Simulation summary

transition-state theory on HSE06-D3(BJ)//r²SCAN+rVV10 gives the reaction Si-H* + Si(nPr)Cl3 → Si-Si(nPr)Cl2* + HCl (ligand exchange on a hydrogen-ended surface) on H-terminated Si(100)-(2×1) with one H per dimer atom (lateral cell area of 1.18 nm²) (remark: not checked against measurements; another reaction may be faster) a log10 of the rate constant in s⁻¹ from the adsorbed state at 300 °C of -3.1 and a log10 of the rate constant in s⁻¹ from the adsorbed state at 400 °C of -0.8.